DFT results

BrGaI₂ in C2/m / LDA / V/N 36.5 Å^3/atom
Zr3Pt2RhZn3 in P-62m / PBEsol / V/N 16.7 Å^3/atom
Br₂Cl₄Cs₂Mn in I4/mmm / MN15-L (remark: doubtful) / directionally averaged hole effective mass (harmonic mean) 1.815 m₀
CuGe₂MnY in I4̄m2 / LDA / V/N 16.1 Å^3/atom
yttrium indate (YInO₃) in Pnma, +0.8% (010) biaxial strain / DD-r2SCANH / theoretical lowest direct band-gap energy E_dir 5.274 eV
Hf6NiPt in Pm-3 / PBEsol / density of states within about 0.2 eV of the Fermi energy 1.134 states/eV per atom
Cr₃MoW₂ in Amm2 / PBEsol+SOC / density of states within about 0.2 eV of the Fermi energy 0.679 states/eV per atom
ordered Cs₁.₅Li₁.₅Sb in R3̄m / r2SCAN+D3(BJ)-ATM / V/N 39.0 Å^3/atom